Simulation summary

When Ca<sub>6</sub>CuSn<sub>2</sub>N in No. 225 (temperature: 600, doping: 19) is calculated with r2SCAN's bands with HSE06's correction to the gap (with spin-orbit coupling), the calculated band gap with SOC (negative for band overlap) is 0.79 eV.
When Ba<sub>3</sub>Al<sub>2</sub>Sb<sub>4</sub> in No. 62 (temperature: 900, doping: 19) is calculated with r2SCAN's bands with HSE06's correction to the gap (with spin-orbit coupling), the calculated band gap with SOC (negative for band overlap) is 0.92 eV.